Computed values

## M-type LuTaO4 [C2/c], Pt substituting for Ta, 1 in 4
hybrid DFT (HSE06) results
remark: doubtful: it includes the strain energy of another functional's geometry
substitution energy E_sub: 10.9 eV